1. the reaction HCOOH* → COOH* + H* on Ru(0001) precovered with 5.9 O per nm², 1.02 nm² cell: r²SCAN+rVV10//rev-vdW-DF2 (remark: the same calculation in rev-vdW-DF2 missed its lab check on clean surfaces' barriers; the barrier may be too high, as the path starts above the reactants' lowest state; any barrier to entering the layer is left out) saddle-point energy with respect to the gaseous reactant -0.43 eV